Q: What does mBEEF give for MgZrPtAg (F-43m, No. 216) (remark: doubtful: it includes the strain energy of another functional's geometry)?
A: The enthalpy of formation is -0.7 eV atom⁻¹.